Computed values

compound  system  method  migration barrier for Zn by vacancies, by a learned potential [eV]  migration barrier for Zn by vacancies in all three directions, by a learned potential [eV]
cubic spinel zinc germanate  ion: Zn, by: vacancy  the learned potential PET-MAD (on structures that it relaxed and DFT didn't)  0.34  0.34